First-principles data

* diffusion of the Si vacancy along the coincidence interface of tetragonal WSi2(110) with Ta-terminated WC-type TaN(0001), matched at 4:9 surface cells, rotated by 0.2°, TaN strained by 3.1% and 2.3%: PBEsol (remark: the same calculation in r2SCAN missed its lab check; an idealized interface) segregation energy relative to the same defect in bulk WSi2 (negative = favourable) -1.25 eV